Calculated properties

| formula | space group | system | theory | remark | result | lab value |
|---|---|---|---|---|---|---|
| TaWSe3Te | P3m1 | - | r²SCAN+rVV10 | - | volume 22.8 Å³/atom | - |
| ZnMg5O6 | C2/m | - | GGA-PBE | - | volume 9.7 Å³/atom | - |
| GeSi5 | C2/m | -3% uniaxial strain along [010] | DFT-LDA | - | energy relative to the unstrained cell 9.862 meV/atom; uniaxial stress, positive in tension -5.285 GPa | - |
| α-AgF2 | Pbca | - | SevenNet-l3i5 (machine-learned potential) | doubtful: it includes the strain energy of another functional's geometry | formation energy -1.17 eV/atom | formation enthalpy -86 kcal/mol (298 K) |